When the aluminum (111) surface (Fm-3m, no. 225) (slab thickness = 11.7 Å) is calculated with DFT (PBE), the density of states within about 0.2 eV of the Fermi energy is 0.474 states/eV per atom.
When the RuNiSi4 (101) surface (P4/mmm, no. 123) (slab thickness = 6.4 Å) is calculated with DFT (PBE), the density of states within about 0.2 eV of the Fermi energy is 0.426 states/eV per atom.
We ran DFT (PBE) on a (001) film of CaSi (about 8 Å thick, with Ba for the outermost Ca) and found that its density of states within about 0.2 eV of the Fermi energy is 0.513 states/eV per atom.
When the alpha′-CoFe (110) surface (slab thickness = 12.1 Å) is calculated with DFT-LDA, the density of states within about 0.2 eV of the Fermi energy is 0.768 states/eV per atom, the spin polarisation in the vicinity of the Fermi level is -59.67 % and the maximum spin magnetic moment on a single atom is 2.808 μB.
When the MgCuAs (001) surface (P4/nmm, no. 129) (slab thickness = 6.2 Å) is calculated with DFT (PBEsol) (remark: doubtful), the density of states within about 0.2 eV of the Fermi energy is 0.061 states/eV per atom.
When the B27 titanium monosilicide (001) surface (slab thickness = 5.0 Å) is calculated with DFT-LDA, the density of states within about 0.2 eV of the Fermi energy is 1.173 states/eV per atom.
We ran DFT (PBE) on the MgLu (11-20) surface (P-6m2, no. 187) (slab thickness = 8.2 Å) and found that its density of states within about 0.2 eV of the Fermi energy is 1.459 states/eV per atom.
We ran DFT (PBE) on the NiCdSb4 (001) surface (P21/c, no. 14) (slab thickness = 9.9 Å) (remark: doubtful) and found that its density of states within about 0.2 eV of the Fermi energy is 0.488 states/eV per atom.
When Mo2Re (Fmmm) is calculated with DFT-LDA, the density of states within about 0.2 eV of the Fermi energy is 0.888 states/eV per atom and the average Fermi velocity is 6.536 10⁵ m/s.
We ran r2SCAN+rVV10 on the TaW2CN2 (010) surface (Amm2, no. 38) (slab thickness = 17.6 Å) and found that its density of states within about 0.2 eV of the Fermi energy is 0.297 states/eV per atom.
We ran MS2 on ZnSiPAs (R3m, no. 160) and found that its density of states within about 0.2 eV of the Fermi energy is 0.232 states/eV per atom and its average Fermi velocity is 4.245 10⁵ m/s.
We ran r2SCAN meta-GGA on the (110) surface of CoAl6 (Immm) (11.3 Å film) and found that its density of states within about 0.2 eV of the Fermi energy is 0.417 states/eV per atom.